Relaxed structures from a DFT study of interstitial Be at the Sb core of the 90° Shockley partial in GaSb (F-43m)

They can include metastable forms and reference structures, such as a clean host or a free molecule. Learned potentials proposed many of the starting structures, and made any amorphous part.

The host after the guest has left (288 Ga and 288 Sb atoms), relaxed in r2SCAN:
576
Lattice="21.2393 -21.3152 0.0118 23.7565 21.3152 -0.032 0 0 17.3492" pbc="T T T"
Sb 22.107 -18.214 0.013
Ga 24.583 -17.313 0.014
Sb 24.474 -14.655 0.008
Ga 19.447 -13.775 0.008
Ga 26.941 -13.719 0.003
Sb 11.872 -11.129 0.013
Sb 19.426 -11.109 0.007
Sb 26.911 -11.077 0
Ga 21.935 -10.22 0.004
Sb 21.977 -7.558 0.007
Sb 29.424 -7.566 -0.007
Ga 16.977 -6.662 -0.001
Ga 24.484 -6.663 0.003
Ga 31.917 -6.711 0.007
Ga 9.312 -6.628 0.013
Sb 31.982 -4.071 0.017
Sb 39.22 -4.117 -0.004
Sb 9.222 -3.958 0.017
Sb 17.105 -3.997 -0.004
Sb 24.607 -4.004 0.007
Ga 4.159 -3.106 0.015
Ga 19.656 -3.122 0.003
Ga 27.114 -3.099 -0.001
Sb 20.008 -0.472 0.003
Sb 27.396 -0.446 0
Ga 1.248 0.445 0.035
Ga 22.522 0.445 -0.01
Sb 38.285 2.99 -0.017
Sb 22.849 3.095 -0.002
Sb 30.385 3.091 0.003
Sb 15.517 3.227 0
Ga 32.987 3.915 0.041
Ga 17.997 4.044 0
Ga 25.372 4.001 0.001
Sb 33.058 6.604 0.018
Sb 18.07 6.678 0
Sb 25.5 6.661 -0.003
Ga 28.02 7.548 0.002
Ga 35.602 7.479 -0.015
Ga 20.556 7.554 -0.007
Sb 20.581 10.201 -0.007
Sb 28.064 10.213 -0.005
Ga 15.615 11.033 0.015
Ga 23.069 11.099 -0.013
Ga 30.582 11.097 0.005
Sb 15.59 13.664 0.045
Sb 23.033 13.755 -0.018
Sb 30.561 13.769 -0.01
Ga 18.059 14.565 -0.014
Ga 25.524 14.65 -0.018
Sb 25.42 17.309 -0.023
Ga 20.411 18.166 -0.025
Ga 34.465 -3.235 0.081
Sb 3.787 -0.448 0.1
Ga 8.6 0.431 0.079
Sb 34.879 -0.639 0.212
Ga 14.95 0.666 0.338
Ga 12.659 0.657 1.34
Sb 13.233 -3.87 2.005
Sb 37.518 -0.586 2.035
Sb 11.87 3.149 2.027
Sb 30.627 -11.092 2.143
Ga 13.175 -6.564 2.093
Ga 15.86 -3.056 2.145
Sb 31.062 -0.49 2.113
Ga 42.517 0.449 2.12
Ga 7.026 4.058 2.123
Ga 14.285 4.139 2.132
Sb 36.867 6.532 2.148
Ga 9.413 7.594 2.1
Sb 21.668 17.28 2.141
Ga 24.134 18.187 2.142
Sb 23.787 20.846 2.149
Sb 18.352 -18.215 2.164
Ga 20.842 -17.31 2.175
Sb 20.729 -14.654 2.173
Sb 28.181 -14.617 2.153
Ga 15.632 -13.822 2.174
Ga 23.222 -13.765 2.172
Sb 15.64 -11.128 2.167
Sb 23.188 -11.107 2.17
Ga 33.131 -10.275 2.155
Ga 10.622 -10.181 2.185
Ga 18.161 -10.225 2.178
Ga 25.679 -10.206 2.172
Sb 25.712 -7.554 2.17
Sb 33.125 -7.65 2.156
Sb 10.638 -7.478 2.175
Sb 18.207 -7.549 2.186
Ga 35.596 -6.766 2.23
Ga 20.734 -6.671 2.179
Ga 28.207 -6.672 2.16
Sb 5.465 -3.968 2.192
Sb 20.863 -4.006 2.189
Sb 28.307 -4.019 2.162
Ga 38.03 -3.166 2.152
Ga 23.39 -3.104 2.177
Ga 30.801 -3.144 2.172
Ga 7.975 -3.026 2.228
Sb 16.409 -0.437 2.245
Sb 23.674 -0.449 2.19
Ga 18.904 0.433 2.207
Ga 26.197 0.466 2.168
Sb 34.263 2.956 2.213
Sb 4.588 3.102 2.171
Sb 19.148 3.09 2.171
Sb 26.604 3.108 2.175
Ga 36.903 3.811 2.151
Ga 21.644 3.988 2.172
Ga 29.168 3.986 2.187
Sb 21.766 6.646 2.164
Sb 29.277 6.656 2.175
Sb 14.348 6.752 2.166
Ga 16.849 7.546 2.17
Ga 31.825 7.508 2.2
Ga 24.264 7.553 2.166
Sb 16.859 10.178 2.177
Sb 24.31 10.214 2.16
Sb 31.862 10.202 2.174
Ga 19.339 11.072 2.163
Ga 26.814 11.113 2.162
Sb 19.302 13.716 2.16
Sb 26.795 13.777 2.156
Ga 21.774 14.627 2.15
Ga 29.303 14.68 2.162
Sb 35.588 -4.137 2.28
Ga 33.602 0.329 2.332
Ga 5.09 0.458 2.251
Sb 7.678 -0.36 2.414
Sb 12.67 -0.383 3.872
Ga 12.079 -2.983 4.226
Ga 38.789 0.426 4.157
Ga 10.669 4.105 4.226
Sb 22.106 -18.207 4.346
Ga 24.585 -17.309 4.349
Sb 16.959 -14.663 4.338
Sb 24.466 -14.657 4.342
Ga 19.466 -13.77 4.342
Ga 26.947 -13.767 4.337
Sb 11.878 -11.125 4.348
Sb 19.439 -11.107 4.341
Sb 26.901 -11.12 4.335
Ga 14.388 -10.177 4.326
Ga 21.946 -10.221 4.34
Ga 29.386 -10.248 4.319
Sb 21.988 -7.561 4.341
Sb 29.386 -7.616 4.327
Sb 14.411 -7.479 4.302
Ga 31.887 -6.835 4.322
Ga 24.491 -6.66 4.338
Sb 31.896 -4.221 4.315
Sb 39.227 -4.069 4.326
Sb 24.617 -4.003 4.339
Ga 4.128 -3.115 4.347
Ga 27.123 -3.108 4.331
Sb 27.396 -0.454 4.327
Sb 41.332 -0.471 4.278
Ga 29.901 0.424 4.275
Ga 1.247 0.456 4.328
Sb 15.433 3.097 4.279
Sb 22.857 3.097 4.344
Sb 38.317 3.062 4.308
Sb 8.196 3.226 4.326
Ga 17.922 3.969 4.332
Ga 25.379 4.007 4.341
Ga 40.821 3.99 4.301
Sb 18.039 6.622 4.334
Sb 10.649 6.736 4.255
Sb 25.51 6.671 4.335
Ga 20.528 7.519 4.33
Ga 35.621 7.485 4.323
Ga 13.127 7.599 4.334
Ga 28.031 7.569 4.335
Sb 13.119 10.223 4.335
Sb 20.568 10.172 4.326
Sb 28.088 10.241 4.329
Ga 15.622 11.04 4.344
Ga 23.053 11.085 4.327
Ga 30.612 11.146 4.331
Sb 23.022 13.743 4.32
Sb 30.625 13.835 4.324
Ga 18.063 14.601 4.327
Ga 25.511 14.64 4.32
Sb 25.399 17.299 4.313
Ga 20.429 18.188 4.307
Ga 16.956 -6.622 4.353
Ga 9.395 -6.51 4.353
Sb 17.048 -3.947 4.366
Sb 9.419 -3.796 4.357
Ga 19.622 -3.099 4.357
Sb 3.76 -0.455 4.351
Sb 19.97 -0.449 4.441
Ga 15.153 0.424 4.395
Ga 22.511 0.446 4.396
Sb 30.429 3.053 4.351
Ga 33.065 3.852 4.405
Sb 33.088 6.563 4.376
Sb 15.606 13.668 4.36
Ga 34.323 -3.29 4.459
Ga 8.789 0.66 4.682
Sb 33.853 -0.69 4.889
Ga 11.071 0.647 5.692
Sb 31.242 -0.651 6.275
Sb 37.749 -0.494 6.384
Ga 42.544 0.455 6.45
Sb 11.819 3.138 6.375
Ga 9.421 7.579 6.444
Sb 18.349 -18.212 6.514
Ga 20.843 -17.314 6.52
Sb 20.728 -14.655 6.517
Sb 28.177 -14.609 6.523
Ga 15.691 -13.761 6.507
Ga 23.223 -13.77 6.516
Sb 15.669 -11.086 6.493
Sb 23.186 -11.111 6.512
Sb 30.629 -11.098 6.486
Ga 10.625 -10.182 6.516
Ga 18.187 -10.208 6.508
Ga 25.676 -10.216 6.503
Ga 33.12 -10.243 6.516
Sb 25.706 -7.564 6.507
Sb 33.117 -7.616 6.519
Sb 10.638 -7.482 6.519
Sb 18.231 -7.542 6.505
Ga 35.613 -6.801 6.541
Ga 20.755 -6.665 6.51
Ga 28.202 -6.697 6.501
Ga 13.171 -6.566 6.491
Sb 28.283 -4.051 6.504
Sb 5.438 -3.995 6.507
Sb 20.888 -4.005 6.509
Sb 13.22 -3.871 6.48
Ga 30.78 -3.247 6.471
Ga 37.982 -3.163 6.474
Ga 7.937 -3.05 6.505
Ga 23.418 -3.105 6.514
Sb 23.767 -0.457 6.532
Ga 26.287 0.465 6.524
Sb 4.58 3.117 6.511
Sb 19.117 3.08 6.509
Sb 26.62 3.114 6.507
Ga 14.303 4.005 6.465
Ga 21.626 3.977 6.503
Ga 29.176 3.992 6.493
Ga 37.036 3.96 6.507
Ga 7.032 4.069 6.521
Sb 21.756 6.639 6.501
Sb 36.941 6.635 6.493
Sb 14.326 6.656 6.486
Sb 29.281 6.662 6.501
Ga 16.819 7.514 6.498
Ga 24.256 7.544 6.498
Ga 31.823 7.528 6.513
Sb 16.849 10.154 6.505
Sb 24.305 10.206 6.495
Sb 31.861 10.215 6.5
Ga 19.332 11.052 6.49
Ga 26.808 11.101 6.493
Sb 19.31 13.698 6.478
Sb 26.783 13.764 6.488
Ga 21.776 14.633 6.487
Ga 29.288 14.659 6.484
Sb 21.676 17.29 6.478
Ga 24.146 18.2 6.485
Sb 23.84 20.866 6.485
Sb 35.584 -4.175 6.579
Ga 15.813 -3.018 6.558
Sb 7.34 -0.433 6.611
Ga 18.665 0.439 6.597
Ga 4.86 0.455 6.556
Sb 34.516 3.03 6.582
Sb 16.065 -0.356 6.744
Ga 35.287 0.449 6.79
Sb 11.066 -0.415 8.204
Sb 14.447 -7.524 8.639
Sb 39.227 -4.109 8.618
Ga 11.724 -3.011 8.552
Sb 27.601 -0.456 8.624
Sb 41.397 -0.476 8.633
Ga 30.217 0.438 8.606
Ga 38.895 0.397 8.577
Sb 30.481 3.093 8.637
Ga 10.682 4.087 8.56
Sb 10.639 6.717 8.612
Ga 18.069 14.567 8.638
Ga 20.42 18.174 8.643
Sb 22.105 -18.209 8.695
Ga 24.582 -17.31 8.692
Sb 16.958 -14.655 8.684
Sb 24.475 -14.651 8.686
Ga 19.465 -13.762 8.688
Ga 26.943 -13.715 8.679
Sb 11.882 -11.11 8.69
Sb 19.438 -11.096 8.685
Sb 26.915 -11.073 8.676
Ga 14.403 -10.206 8.667
Ga 21.947 -10.211 8.682
Ga 29.409 -10.201 8.656
Sb 29.435 -7.556 8.671
Sb 21.991 -7.548 8.685
Ga 16.984 -6.655 8.677
Ga 24.501 -6.655 8.682
Ga 31.93 -6.693 8.688
Ga 9.313 -6.627 8.687
Sb 9.222 -3.957 8.692
Sb 17.111 -3.991 8.673
Sb 24.635 -3.993 8.685
Sb 31.985 -4.045 8.685
Ga 4.161 -3.103 8.692
Ga 19.663 -3.116 8.682
Ga 27.154 -3.094 8.68
Sb 20.019 -0.467 8.684
Ga 22.538 0.445 8.675
Ga 1.256 0.451 8.723
Sb 38.331 3.033 8.675
Sb 8.259 3.112 8.66
Sb 22.851 3.096 8.672
Sb 15.514 3.227 8.674
Ga 33.086 3.903 8.7
Ga 17.991 4.048 8.674
Ga 25.374 4.003 8.667
Ga 40.823 3.994 8.666
Sb 33.096 6.6 8.67
Sb 18.066 6.681 8.671
Sb 25.499 6.663 8.668
Ga 28.02 7.548 8.665
Ga 35.629 7.506 8.663
Ga 13.126 7.563 8.651
Ga 20.552 7.556 8.667
Sb 13.119 10.194 8.66
Sb 20.581 10.201 8.663
Sb 28.065 10.214 8.664
Ga 15.62 11.021 8.673
Ga 23.067 11.103 8.662
Ga 30.582 11.102 8.665
Sb 15.604 13.649 8.689
Sb 23.034 13.758 8.657
Sb 30.56 13.773 8.659
Ga 25.526 14.654 8.659
Sb 25.422 17.313 8.655
Ga 34.497 -3.276 8.802
Sb 3.791 -0.445 8.78
Ga 8.597 0.433 8.754
Ga 14.942 0.666 9.014
Sb 35.024 -0.688 9.199
Ga 12.654 0.658 10.016
Sb 37.61 -0.684 10.62
Sb 13.232 -3.867 10.68
Sb 11.868 3.149 10.702
Sb 28.18 -14.615 10.83
Sb 15.646 -11.12 10.846
Sb 23.195 -11.101 10.848
Sb 30.623 -11.089 10.823
Ga 33.119 -10.263 10.84
Ga 25.687 -10.197 10.85
Sb 25.729 -7.543 10.849
Ga 28.227 -6.655 10.842
Ga 13.176 -6.561 10.77
Ga 38.019 -3.294 10.803
Ga 15.859 -3.055 10.819
Sb 23.756 -0.448 10.84
Ga 42.515 0.449 10.828
Ga 26.322 0.451 10.798
Sb 4.588 3.103 10.849
Sb 19.147 3.095 10.844
Sb 26.628 3.106 10.822
Ga 36.918 3.829 10.843
Ga 21.643 3.993 10.842
Ga 29.19 3.974 10.819
Ga 7.026 4.059 10.799
Ga 14.283 4.139 10.807
Sb 36.879 6.546 10.829
Sb 29.287 6.65 10.823
Sb 21.764 6.65 10.837
Sb 14.347 6.751 10.841
Ga 16.848 7.546 10.842
Ga 31.826 7.526 10.837
Ga 9.411 7.595 10.778
Ga 24.263 7.554 10.836
Sb 16.859 10.176 10.846
Sb 24.309 10.215 10.833
Sb 31.862 10.215 10.83
Ga 19.339 11.07 10.83
Ga 26.814 11.111 10.832
Sb 19.303 13.713 10.82
Sb 26.795 13.776 10.83
Ga 21.774 14.627 10.824
Ga 29.303 14.678 10.835
Sb 21.664 17.28 10.815
Ga 24.131 18.189 10.818
Sb 23.785 20.849 10.834
Sb 18.356 -18.215 10.864
Ga 20.847 -17.307 10.865
Sb 20.731 -14.651 10.856
Ga 15.642 -13.813 10.855
Ga 23.225 -13.76 10.852
Ga 10.625 -10.176 10.862
Ga 18.167 -10.219 10.855
Sb 33.113 -7.634 10.852
Sb 10.639 -7.475 10.852
Sb 18.215 -7.543 10.862
Ga 35.615 -6.864 10.891
Ga 20.743 -6.665 10.855
Sb 5.464 -3.969 10.868
Sb 20.88 -3.999 10.864
Sb 28.346 -3.999 10.85
Ga 23.413 -3.098 10.851
Ga 30.851 -3.124 10.872
Ga 7.974 -3.027 10.903
Sb 31.221 -0.478 10.881
Sb 16.406 -0.435 10.917
Ga 18.898 0.438 10.877
Ga 5.091 0.459 10.932
Sb 34.274 3.031 10.929
Sb 35.6 -4.257 10.962
Sb 7.678 -0.361 11.091
Ga 33.724 0.422 11.201
Sb 12.668 -0.383 12.546
Ga 12.078 -2.983 12.901
Sb 41.254 -0.485 12.946
Ga 10.668 4.102 12.902
Sb 10.648 6.733 12.93
Sb 22.114 -18.208 13.028
Ga 24.591 -17.303 13.028
Sb 16.935 -14.694 13.02
Sb 24.473 -14.649 13.019
Ga 19.446 -13.786 13.023
Ga 26.954 -13.751 13.013
Sb 11.878 -11.126 13.025
Sb 19.432 -11.119 13.018
Sb 26.917 -11.098 13.013
Ga 14.385 -10.178 13.004
Ga 21.941 -10.225 13.017
Ga 29.402 -10.209 12.998
Sb 21.992 -7.562 13.016
Sb 29.425 -7.566 13.011
Sb 14.411 -7.48 12.977
Ga 24.497 -6.655 13.014
Ga 31.92 -6.72 13.022
Ga 16.955 -6.622 13.027
Ga 9.393 -6.51 13.029
Sb 31.985 -4.08 13.04
Sb 39.237 -4.108 12.997
Sb 24.635 -3.997 13.015
Sb 17.05 -3.946 13.038
Sb 9.418 -3.796 13.033
Ga 4.125 -3.119 13.024
Ga 19.624 -3.097 13.024
Ga 27.147 -3.095 13.017
Sb 3.758 -0.459 13.029
Sb 27.457 -0.444 13.006
Ga 38.645 0.328 12.968
Ga 22.532 0.444 13.031
Ga 1.243 0.452 13.013
Ga 29.976 0.466 13.008
Sb 38.26 2.994 13.005
Sb 15.435 3.097 12.952
Sb 22.864 3.097 13.006
Sb 30.403 3.104 13.018
Sb 8.197 3.224 13.001
Ga 17.923 3.974 13.006
Ga 25.39 4 12.997
Ga 40.775 3.952 12.995
Sb 18.038 6.629 13.011
Sb 33.061 6.638 13.03
Sb 25.515 6.666 12.998
Ga 20.528 7.524 13.005
Ga 35.614 7.483 13.004
Ga 13.125 7.595 13.008
Ga 28.038 7.559 12.994
Sb 13.118 10.218 13.009
Sb 20.565 10.177 13.001
Sb 28.089 10.233 12.995
Ga 15.628 11.015 13.024
Ga 23.053 11.084 13.001
Ga 30.612 11.142 13
Sb 15.613 13.635 13.045
Sb 23.018 13.742 12.996
Sb 30.625 13.831 12.996
Ga 18.069 14.571 12.995
Ga 25.509 14.637 12.995
Sb 25.394 17.295 12.99
Ga 20.423 18.185 12.981
Ga 34.461 -3.232 13.125
Sb 19.984 -0.447 13.096
Ga 15.152 0.424 13.068
Ga 32.99 3.965 13.074
Sb 34.955 -0.653 13.304
Ga 8.791 0.658 13.358
Ga 11.072 0.646 14.368
Sb 11.821 3.137 15.049
Ga 42.493 0.428 15.121
Ga 14.306 4.002 15.138
Ga 9.42 7.576 15.117
Sb 18.338 -18.23 15.19
Ga 20.833 -17.321 15.193
Sb 20.723 -14.661 15.192
Sb 28.177 -14.611 15.196
Ga 15.624 -13.829 15.182
Ga 23.22 -13.769 15.19
Sb 15.638 -11.135 15.166
Sb 23.189 -11.108 15.187
Sb 30.626 -11.101 15.16
Ga 10.622 -10.184 15.193
Ga 18.161 -10.237 15.182
Ga 25.681 -10.203 15.177
Ga 33.113 -10.249 15.185
Sb 18.216 -7.564 15.177
Sb 33.113 -7.624 15.192
Sb 10.637 -7.484 15.194
Sb 25.719 -7.547 15.183
Ga 35.611 -6.836 15.224
Ga 20.741 -6.678 15.18
Ga 28.217 -6.658 15.179
Ga 13.17 -6.567 15.165
Sb 5.437 -4.002 15.182
Sb 20.877 -4.015 15.177
Sb 28.328 -4.004 15.19
Sb 13.221 -3.871 15.153
Ga 38.021 -3.234 15.169
Ga 7.936 -3.053 15.18
Ga 23.406 -3.111 15.179
Ga 30.828 -3.125 15.2
Ga 15.813 -3.018 15.229
Sb 37.554 -0.642 15.167
Sb 23.74 -0.46 15.184
Sb 31.132 -0.48 15.188
Ga 4.862 0.453 15.23
Ga 26.247 0.469 15.166
Sb 34.228 2.972 15.228
Sb 4.585 3.115 15.186
Sb 19.124 3.081 15.18
Sb 26.603 3.115 15.178
Ga 36.869 3.791 15.185
Ga 21.635 3.976 15.171
Ga 29.15 4.008 15.182
Ga 7.035 4.068 15.195
Sb 36.864 6.519 15.169
Sb 21.76 6.639 15.173
Sb 14.329 6.652 15.158
Sb 29.27 6.673 15.177
Ga 16.82 7.515 15.18
Ga 24.264 7.538 15.169
Ga 31.808 7.546 15.198
Sb 16.848 10.155 15.195
Sb 24.306 10.2 15.167
Sb 31.854 10.227 15.18
Ga 19.331 11.054 15.171
Ga 26.811 11.092 15.166
Sb 19.301 13.699 15.166
Sb 26.783 13.757 15.161
Ga 21.769 14.631 15.163
Ga 29.289 14.651 15.159
Sb 21.665 17.287 15.155
Ga 24.135 18.197 15.16
Sb 23.807 20.86 15.156
Sb 35.605 -4.229 15.266
Sb 7.342 -0.435 15.286
Ga 18.674 0.439 15.258
Sb 16.071 -0.356 15.412
Ga 33.672 0.325 15.367
Sb 11.069 -0.416 16.879
Ga 11.725 -3.012 17.226
Ga 10.684 4.085 17.234
Ga 14.391 -10.22 17.337
Ga 29.404 -10.209 17.328
Sb 14.441 -7.535 17.311
Sb 41.339 -0.494 17.303
Ga 38.81 0.347 17.306
Ga 29.907 0.46 17.307
Sb 8.261 3.11 17.334
Ga 40.779 3.973 17.322
Sb 10.641 6.715 17.284
Ga 13.129 7.557 17.321
Sb 13.122 10.186 17.325
Sb 16.937 -14.676 17.352
